Simulation summary

We ran ωB97M-V/C-PCM//B3LYP-D4 with no outer waters on the aqueous equilibrium [AsO2(OH)2]⁻ + C2H2O4 ⇌ [As(C2O4)(OH)4]⁻ (ligand, in any protonation state: oxalate) (remark: not checked against measurements, and ωB97M-V/SMD's mean absolute error on binding constants is 8.1 log units) and found that its log10 of the equilibrium constant at 25 °C is 9.4.